Calculations on a MgZr2O5(100) slab (Cmcm, no. 63) (top layer MgZr2O5, then MgZr2O5, from the bulk band edges) with r²SCAN yield a CBM depth below vacuum of 1.6 eV.